thermal ALD of Ru on Ru(0001) from Ru(PF3)5, then N2O, doses: 10 Pa for 2 s then 100 Pa for 10 s, with 5 s purges by a mean-field microkinetic model on r2SCAN+rVV10//rev-vdW-DF2 (worse than guessing on published processes) (remark: this model missed its lab check; no growth of Ru, with solid RuO2 favoured; that may be false, as this functional puts deposition too far uphill) => net Ru loading per cycle at T = 200 °C 0.015 atoms/nm²